Simulation summary

pristine copper (110) substrate, surface Cu atom (bonded to 7 Cu, and to Cl and Mo of the adsorbate; 0.1 Å above the adsorbate-free surface's top heavy atom; one of 4 alike) beside the adsorbed product of the step MoCl5 → MoCl4* + Cl*, coverage 0.93 × 10¹⁴ cm⁻² by RPBE ΔSCF on r2SCAN+rVV10 geometries (remark: its lab check passed, but had no case like this; the product may have lower forms) -> core-level Cu 2p3/2 binding energy (from the Fermi level, calibrated to one measured line) 932.56 eV, core-level Cu 2p3/2 binding-energy shift (relative to the substrate's own line) -0.25 eV